First-principles data

perovskite SrZrO3 with 2 La for Sr and 1 Sr vacancy in 8 formula units, lowest arrangement found, stress-free, space group Pm, pseudocubic axes a ≤ b ≤ c by PBEsol on r2SCAN+rVV10 geometries (remark: this method missed its lab check) → aa component of the electronic dielectric tensor 4.72, high-frequency relative permittivity ε∞ in the b direction 4.73, optical dielectric constant along the c axis 4.74
wurtzite GaN in P63mc, Mn on Ga's site next to Zn on Ga's site, charge -1, spin 2, about Cs symmetry, nucleus: Zn with 4 N at 2.02 to 2.09 Å, part of the defect, 3.11 Å from the atom with the most spin by HSE06 hybrid DFT (remark: the isotropic part lacks core polarization) → isotropic hyperfine coupling constant of ⁶⁷Zn 2.48 MHz, b(⁶⁷Zn) (hyperfine convention A∥ = a + 2b) -0.13 MHz
near-interfacial O vacancy in the am-Al2O3/ZnO(11-20) heterostructure, 5.6 Å from the interface 2 plane, in ZnO, coordinated to 4 Zn by HSE06 hybrid DFT (remark: one site in one model; a metastable level; this method missed its lab check; includes rebonding) → ET,vert(+1→0) − EV(ZnO) 2.55 eV, reorganization energy in the final charge state, q = +1 → 0 1.17 eV, ET,vert(0→+1) − EV(ZnO) 0.21 eV, reorganization energy in the final charge state, q = 0 → +1 1.17 eV, ΔQ between the relaxed geometries of charge states +1 and 0 5.8 amu^½ Å
vacuum-separated Hf0.5Zr0.5O2 (100) slab containing 6 cation planes and constructed from the non-centrosymmetric orthorhombic structure (space group Pca2_1), polar axis ∥ c, Hf–Zr alternating planes, 1×2 cell, bare, 2 Dy on Hf and 1 V_O per 51 Å² cell, dopants one cation layer beneath the surface at the lower-vacuum-level face (as found before doping) by r2SCAN on r2SCAN+rVV10 geometries (remark: not checked against measurements; the doped film is only metastable) → energy of solution per Dy ion, bixbyite Dy2O3 taken up, monoclinic HfO2 given off 0.559 eV per Dy, dopant-induced change in the vacuum energy difference across the slab (surface with higher E_vac before doping minus the opposite surface) 0.37 eV